DFT results

| formula | space group | case | method | work function Φ [eV] |
|---|---|---|---|---|
| CuHfSc(1 0 0) slab | No. 129 | 7.8 Å thick layer | DFT (r2SCAN) | 3.47 |
| Au3In8Pd2(0 1 0) slab | No. 65 | 13.0 Å thick layer | DFT (PBEsol) | 4.42 |
| AuSiY(0 0 1) slab | No. 62 | 11.6 Å thick layer | DFT (PBEsol) | 3.16 |
| Ga2NTa4(0 1 0) slab | No. 55 | 14.7 Å thick layer | hybrid DFT (HSE06) | 4.40 |
| Po | Pm-3m | (311) surface, 11.9 Å film | HSE12s | 4.79 |
| Pd8Ta(1 0 0) slab | No. 139 | 8.2 Å thick layer | v2-sregTM | 4.78 |
| L21 Cu2GaSc(1 1 0) slab | - | 6.5 Å thick layer | HISS | 4.11 |
| AgInNi2(10-10) slab | No. 164 | 5.8 Å thick layer | hybrid DFT (HSE06) | 4.01 |